Simulation summary

Compound  Space group  Case  Theory  Remark  Result
CInTa2  #160  on the lattice of Hf2InC  LDA  -  DOS near EF (about ±0.2 eV) 0.427 states/eV per atom; ⟨vF⟩ 4.560 10⁵ m/s
Al2ScSn  P4/mmm  on the lattice of Mg2ScSn  GGA-PBEsol  -  DOS near EF (about ±0.2 eV) 0.528 states/eV per atom; direction-averaged Drude plasma frequency 6.329 eV; basal-plane Drude plasma energy ħω_p 6.022 eV; intraband plasma energy for polarisation parallel to the c axis 6.901 eV; orientation-averaged ρλ product 10.99 10⁻¹⁶ Ω m²; basal-plane resistivity scaling figure of merit (ρ0λ) 12.23 10⁻¹⁶ Ω m²
AlMo4Pt3  #38  -  r²SCAN  -  DOS near EF (about ±0.2 eV) 0.564 states/eV per atom
Si2GeSn  P3m1  -3% biaxial strain in the (10-10) plane, other dimensions held  r²SCAN  -  DOS near EF (about ±0.2 eV) 0.099 states/eV per atom; strain-induced change in total energy 26.33 meV atom⁻¹; ⟨σ∥⟩ (tension positive) -6.172 GPa
Ag2MgS4Sb  #121  -  r²SCAN  -  DOS near EF (about ±0.2 eV) 0.377 states/eV per atom
AuCuMgZn  #216  on the lattice of AuAgCuZn  GGA-PBEsol  -  DOS near EF (about ±0.2 eV) 0.258 states/eV per atom; ⟨vF⟩ 12.67 10⁵ m/s; direction-averaged Drude plasma frequency 8.676 eV; orientation-averaged ρλ product 8.365 10⁻¹⁶ Ω m²
Zr2PtPdSi2  P-6m2  -  HSE  -  DOS near EF (about ±0.2 eV) 0.581 states/eV per atom
Au2Ge2Y  #139  at 3 GPa  HSE  -  DOS near EF (about ±0.2 eV) 0.172 states/eV per atom
Ti4WIn3  P4/mmm  -  LDA  -  DOS near EF (about ±0.2 eV) 0.849 states/eV per atom
Mo3Pt2Ta3  #155  -  GGA-PBEsol  -  DOS near EF (about ±0.2 eV) 1.029 states/eV per atom
C4Si3W  #38  -3% biaxial strain in the (001) plane  GFN1-xTB (tight binding)  -  DOS near EF (about ±0.2 eV) 0.087 states/eV per atom; strain-induced change in total energy 18.11 meV atom⁻¹; ⟨σ∥⟩ (tension positive) -8.641 GPa
ordered CaIn0.5Ga0.5N  #99  at 6 GPa  r2SCAN+SOC  -  DOS near EF (about ±0.2 eV) 0.127 states/eV per atom
BaLaO5V2  #123  -  r2SCAN+D3(BJ)-ATM  -  DOS near EF (about ±0.2 eV) 0.634 states/eV per atom; DOS spin polarization near EF 84.84 %; largest local magnetic moment (spin contribution) 1.638 μB
ZrIrAgAl  F-43m  -  HSE  -  DOS near EF (about ±0.2 eV) 0.586 states/eV per atom; ⟨vF⟩ 4.408 10⁵ m/s
Ni2Sn  #129  -  GGA-PBEsol  -  DOS near EF (about ±0.2 eV) 0.541 states/eV per atom; VRH shear modulus G 51.85 GPa; polycrystalline Young's modulus (Hill) 139.9 GPa; elastic stiffness c11 193.8 GPa; elastic stiffness c12 133.3 GPa; elastic stiffness c13 120.9 GPa
tetranickel nitride  #221  +2.4% biaxial strain in the (001) plane  WC  -  DOS near EF (about ±0.2 eV) 1.712 states/eV per atom; DOS spin polarization near EF -48.22 %; largest local magnetic moment (spin contribution) 0.669 μB; strain-induced change in total energy 15.22 meV atom⁻¹; ⟨σ∥⟩ (tension positive) 9.251 GPa
HfSbTi  #129  -  GGA-PBEsol  -  DOS near EF (about ±0.2 eV) 0.594 states/eV per atom; VRH shear modulus G 36.17 GPa; polycrystalline Young's modulus (Hill) 99.41 GPa; elastic stiffness c11 164.1 GPa; elastic stiffness c12 131.1 GPa; elastic stiffness c13 94.12 GPa
VMnIn2  F-43m  -  HSE  -  DOS near EF (about ±0.2 eV) 0.711 states/eV per atom; DOS spin polarization near EF 14.31 %; largest local magnetic moment (spin contribution) 4.773 μB
CaRh3Sc2  #123  on the lattice of CaSc2Pt3  vdW-DF  -  DOS near EF (about ±0.2 eV) 0.444 states/eV per atom
FeHfRuSc  #216  -  GGA-PBEsol  -  DOS near EF (about ±0.2 eV) 0.884 states/eV per atom; ⟨vF⟩ 3.688 10⁵ m/s; VRH shear modulus G 78.61 GPa; polycrystalline Young's modulus (Hill) 204.7 GPa; elastic stiffness c11 311.9 GPa; elastic stiffness c12 102.6 GPa
CrMoV2  #216  +3% biaxial strain in the (001) plane, other dimensions held  r²SCAN  -  DOS near EF (about ±0.2 eV) 0.978 states/eV per atom; ⟨vF⟩ 4.451 10⁵ m/s; strain-induced change in total energy 36.65 meV atom⁻¹; ⟨σ∥⟩ (tension positive) 13.83 GPa
vanadium metal  #229  +0.75% uniaxial strain along [111]  GGA-PBEsol  doubtful: the average over energy may be far from the value at the Fermi level itself, and can even change the other way  DOS near EF (about ±0.2 eV) 1.740 states/eV per atom
AlCGd3  #221  -2.4% biaxial strain in the (001) plane  r²SCAN  -  DOS near EF (about ±0.2 eV) 0.450 states/eV per atom; DOS spin polarization near EF -21.30 %; largest local magnetic moment (spin contribution) 7.029 μB; strain-induced change in total energy 15.76 meV atom⁻¹; ⟨σ∥⟩ (tension positive) -4.596 GPa
Cu2CdSnSeTe3  Cm  -  LDA  -  DOS near EF (about ±0.2 eV) 0.057 states/eV per atom